DFT results

1. Ti2NbAl5 in I4/mmm: DFT-LDA DOS near EF (about ±0.2 eV) 0.608 states/eV per atom